When tetrakis(dimethylamido)hafnium adsorbed on a full inhibitor layer of 1,2-ethanedithiol (bound by ethanedithiol → C2H4* + 2 S* + H2; 2.0 per nm²), less one molecule per cell, on clean W(110) (A = 1.48 nm² per cell) is calculated with optB88-vdW//r2SCAN+rVV10 (remark: not checked against measurements), the molecular adsorption energy (negative if bound) is -1.45 eV. When MoO2Cl2 adsorbed on a full inhibitor layer of CF3COOH (bound by CF3COOH + OH* → C2O2F3* + H2O; 3.4 per nm²), less one molecule per cell, on amorphous SiO2 with 4.1×10¹⁴ OH/cm² (A = 1.45 nm² per cell) is calculated with optB88-vdW//r2SCAN+rVV10 (remark: not checked against measurements; one patch of a glass that a learned potential made; the slab has a lower form), the molecular adsorption energy (negative if bound) is -0.80 eV. When tricarbonyl(cycloheptatriene)molybdenum adsorbed on a full inhibitor layer of butylphosphonic acid (bound by BuPO3H2 + OH* → PC4H10O3* + H2O; 5.4 per nm²), less one molecule per cell, on amorphous Al2O3 with 7.2×10¹⁴ OH/cm² (A = 1.11 nm² per cell) is calculated with r2SCAN+rVV10 (remark: not checked against measurements; one patch of a glass that a learned potential made; the reference layer relaxed to a lower form; the slab has a lower form), the molecular adsorption energy (negative if bound) is -0.76 eV. When bis(ethylbenzene)molybdenum adsorbed on a full inhibitor layer of acetylacetone (enol) (bound by Hacac → C5H7O2* + ½ H2; 3.3 per nm²), less one molecule per cell, on bare Mo(110) (1.54 nm² cell) is calculated with optB88-vdW//r2SCAN+rVV10 (remark: not checked against measurements), the molecular adsorption energy (negative if bound) is -1.11 eV. When tricarbonyl(trimethylenemethane)ruthenium adsorbed on a full inhibitor layer of (dimethylamino)trimethylsilane (bound by SiMe3(NMe2) + H* → SiC3H9* + C2H7N; 3.0 per nm²) on hydroxylated m-ZrO2(-111) with 4.5 bridging OH/nm² (A = 1.33 nm² per cell) is calculated with r2SCAN+rVV10 (remark: not checked against measurements), the molecular adsorption energy (negative if bound) is -0.46 eV. We ran r2SCAN+rVV10 on HfCl4 adsorbed on a-WO3 with 4.1 OH/nm² (W native oxide model) (A = 1.46 nm² per cell) (remark: not checked against measurements; one patch of a glass that a learned potential made) and found that its molecular adsorption energy (negative if bound) is -1.28 eV. We ran rev-vdW-DF2//r2SCAN+rVV10 on HfCl4 adsorbed on Ru(0001), with a full layer of H in fcc hollows (1.01 nm² cell) (remark: not checked against measurements) and found that its molecular adsorption energy (negative if bound) is -0.40 eV. When bis(2,4-dimethylpentadienyl)ruthenium adsorbed on a full inhibitor layer of acetylacetone (enol) (bound by Hacac + NH2* → C5H7O2* + NH3; 3.4 per nm²) on a-Si3N4 slab terminated by NH2 (4.3 nm⁻²) and NH (4.3 nm⁻²) (A = 1.16 nm² per cell) is calculated with optB88-vdW//r2SCAN+rVV10 (remark: not checked against measurements; one patch of a glass that a learned potential made; the slab has a lower form), the molecular adsorption energy (negative if bound) is -0.91 eV. We ran r2SCAN+rVV10 on tricarbonyl(trimethylenemethane)ruthenium adsorbed on a full inhibitor layer of bis(dimethylamino)dimethylsilane (bound by SiMe2(NMe2)2 + H* → SiC4H12N* + C2H7N; 2.0 per nm²) on amorphous TiO2 with 4.1×10¹⁴ OH/cm² (A = 1.46 nm² per cell) (remark: not checked against measurements; one patch of a glass that a learned potential made) and found that its molecular adsorption energy (negative if bound) is -0.62 eV. We ran ωB97M-V//r2SCAN+rVV10 on tricarbonyl(trimethylenemethane)ruthenium adsorbed on a full inhibitor layer of (dimethylamino)trimethylsilane (bound by SiMe3(NMe2) + H* → SiC3H9* + C2H7N; 2.5 per nm²) on amorphous HfO2 with 6.7×10¹⁴ OH/cm² (A = 1.19 nm² per cell) (remark: not checked against measurements; one patch of a glass that a learned potential made) and found that its molecular adsorption energy (negative if bound) is -0.82 eV. When MoOF4 adsorbed on clean Pt(111) (A = 1.07 nm² per cell) is calculated with RPBE//r2SCAN+rVV10 (remark: not checked against measurements; its electronic state is in doubt), the molecular adsorption energy (negative if bound) is 0.41 eV. When tetrakis(dimethylamido)zirconium adsorbed on a full inhibitor layer of butanethiol (bound by BuSH → C4H9S* + ½ H2; 5.6 per nm²), less one molecule per cell, on bare TiN(100) (1.78 nm² cell) is calculated with r2SCAN+rVV10 (remark: not checked against measurements; its electronic state is in doubt; the reference layer relaxed to a lower form), the molecular adsorption energy (negative if bound) is -0.63 eV. We ran rev-vdW-DF2//r2SCAN+rVV10 on tetrakis(dimethylamido)molybdenum adsorbed on Cu2O(100) with 5.6 bridging OH per nm² (a model of copper's native oxide) (1.43 nm² cell) (remark: not checked against measurements) and found that its molecular adsorption energy (negative if bound) is -0.88 eV. When bis(dimethylamino)dimethylsilane adsorbed on clean Co(0001) (A = 0.84 nm² per cell) is calculated with RPBE//r2SCAN+rVV10 (remark: not checked against measurements; crowded by its periodic images), the molecular adsorption energy (negative if bound) is 1.05 eV. When MoCl5 adsorbed on clean Rh(111) (A = 0.99 nm² per cell) is calculated with RPBE//r2SCAN+rVV10 (remark: not checked against measurements; its electronic state is in doubt; r2SCAN+rVV10's magnetism here may be an artefact), the molecular adsorption energy (negative if bound) is -2.07 eV. We ran RPBE//r2SCAN+rVV10 on MoCl5 adsorbed on clean Cu(111) (A = 0.88 nm² per cell) (remark: not checked against measurements) and found that its molecular adsorption energy (negative if bound) is -0.83 eV.